Calculated properties

Crystal  Space group  Theory  Remark  Result
Mg2PbCdO4  Pmm2  MS0  -  average electron effective mass 0.48 m_e
B4PAsSb2  Pmm2  HSE12s  -  theoretical smallest valence-to-conduction band gap at the same k-point 0.826 eV
Mg4La2PtZn  Amm2  GGA-PBEsol  without LO-TO splitting  highest phonon wavenumber at q = 0 (without LO–TO splitting) 257 1/cm
Ru2CuNiAl4  P4mm  r²SCAN  -  E_f -0.62 eV atom⁻¹